Simulation summary

Formula & Method & Valence offset (film less substrate) [eV] & Conduction offset (film less substrate) [eV] \\
\hline
β-NaN3(01-12)/InSe(0001) (P63/mmc) heterostructure & r2SCAN+rVV10 with HSE06 band edges & -0.372 & 3.74 \\